First-principles data

r2SCAN+rVV10 run on SiF4 adsorbed on α-cristobalite SiO2(101) with 4.9 single silanols per nm², coverage 0.61 per nm², intact finished: deformation energy of the surface = 0.01 eV, E_def(adsorbate) = 0.01 eV, interaction energy of the strained adsorbate and surface in the distortion/interaction analysis = -0.38 eV, non-local dispersion part of the adsorption energy = -0.17 eV, ZPE change on adsorption = 0.02 eV, ω_max of the adsorbate (harmonic) = 1022 cm⁻¹